DFT results

Crystal  Symmetry  Functional  ħω_p [eV]  √⟨v_F²⟩ [×10⁵ m/s]  ρ·λ [×10⁻¹⁶ Ω m²]  Plasma frequency along the direction where it is lowest [eV]  Maximum plasma frequency [eV]  ρλ product along the best axis [×10⁻¹⁶ Ω m²]
intermetallic Ti$_{11}$Rh$_4$Zn$_9$  Cmmm, no. 65  r²SCAN  1.89  2.03  32.0  1.23  2.38  22.7